{"formula": "Ca2LaS3", "sg": "P-3m1", "xc": "DFT (r2SCAN)", "remark": "without LO-TO splitting", "maximum zone-center phonon frequency (no LO-TO splitting) [cm-1]": 303}
{"formula": "monoclinic Zn3PBrI2", "sg": "#6", "xc": "DFT (PBEsol)", "average volume per atom [Å^3/atom]": 27.9}
{"formula": "tetragonal Co2PdSi2", "sg": "#127", "xc": "DFT (PBEsol)", "intrinsic resistivity at 300 K [μΩ·cm]": 18.1}
{"formula": "LiSr2CuAs2", "sg": "P-6m2", "xc": "vdW-DF-C09", "directionally averaged hole effective mass (harmonic mean) [m_e]": 0.112}